Computed values

With optB88-vdW, we obtain for TiSnSi2O8 (P3m1) (remark: doubtful: it includes the strain energy of another functional's geometry) an E_mix (ref. TiSi3O8 and TiSn3O8, both P3m1) of 15.36 meV atom⁻¹.